Simulation summary

rev-vdW-DF2 run on bare Ru(0001), band of the C-C stretch of CH bonded to two C and Ru (mixed with the skeletal bend at Ru bonded to two C and 9 Ru; the 2nd highest in wavenumber of 3 such; one mode per cell) at the reacting site before the step C5H5* → C5H4* + H* (earlier: Cp is adsorbed alone), 1.0 nm² cell finished: ⟨d⟩ of the stretching bonds = 1.465 Å
r²SCAN ΔSCF on r²SCAN+rVV10 geometries run on uncovered (111) face of copper, N atom (bonded to C and Mo) of intact adsorbed Mo(NtBu)2(NMe2)2, coverage = 0.67/nm2 (remark: not checked against measurements; a charge-transfer final state, so the main line may lie higher) finished: core-level N 1s binding-energy shift (relative to N bonded to C and Mo in gaseous Mo(NtBu)2(NMe2)2, after adding the adsorbate-free surface's work function) = 0.02 eV, final-state (screening) part of the N 1s shift (relative to N bonded to C and Mo in gaseous Mo(NtBu)2(NMe2)2, after adding the adsorbate-free surface's work function) = -2.17 eV